First-principles data

Formula, Space group, System, Theory, Work function Φ [eV]
TaRhCuGa, F-43m, "(110) surface, 8.6-Å-thick slab", DFT-PBEsol, 4.75